First-principles data

interstitial O in amorphous In-Ga-Zn oxide (In:Ga:Zn = 3:1:2), charge -1, with O bonded to Zn at 1.96 Å, In at 2.15 Å by r2SCAN (remark: a learned potential made the glass; a lower form of another sort isn't counted; the holes would rather be in the valence band) => net Bader charge of that oxygen atom -0.81 e